First-principles data

CuAl2 (copper dialuminide) (space group I4/mcm), random distribution of copper vacancies, Cu-site fraction 19%, overall site fraction 6.2/100 | PBEsol | shortest Cu–Cu distance: 2.38 angstrom | closest Cu···Al contact: 2.45 angstrom | shortest Al–Al distance: 2.67 angstrom
RhAl (rhodium aluminide) (space group Pm-3m), Cu randomly substituted for Al, Al-site fraction 6%, overall site fraction 2.8/100 | PBEsol | shortest Cu–Cu distance: 2.92 angstrom | closest Cu···Al contact: 2.91 angstrom | closest Cu···Rh contact: 2.56 angstrom | shortest Al–Al distance: 2.95 angstrom | closest Al···Rh contact: 2.51 angstrom | shortest Rh–Rh distance: 2.94 angstrom